According to r2SCAN meta-GGA, Ir3Y2Ge (R-3m, #166) has a field gradient Vzz (Y) of 1.17 ×10²¹ V/m², a field gradient's asymmetry (Y) of 0.00, a field gradient Vzz (Ge) of -4.25 ×10²¹ V/m², a field gradient's asymmetry (Ge) of 0.00, a quadrupole coupling size (Ge) of 20.1 MHz and a highest NQR line (Ge) of 3.36 MHz.
According to r2SCAN meta-GGA, InCuPt14 (Amm2, #38) has a mean Bader basin volume (Pt) of 15.9 Å³, a mean Bader basin volume (Cu) of 10.6 Å³ and a mean Bader basin volume (In) of 12.6 Å³.